DFT results

Crystal & Space group & Functional & Remark & Electron effective mass [electron masses] \\
\hline
AlScYN3 & P3m1 & LDA & doubtful: the gap is so narrow that the bands may be inverted & 0.28 \\
WSc2N4 & Fddd & TASK & - & 0.45 \\
Cu2HOCl & P4mm & MS1 & - & 0.48 \\
MgCaSrTe3 & C2/c & PBEsol+D3(BJ) & - & 0.31 \\
Cu2TeI2Br4 & P-1 & r2SCAN+D3(BJ) & doubtful & 0.68 \\
CaTa2O6 (calcium metatantalate) & C2/m & PBEsol & - & 1.18 \\
RbKLiBi & P21/m & WC & - & 0.10 \\
SnAlRe & I4mm & HSE06 & - & 0.38 \\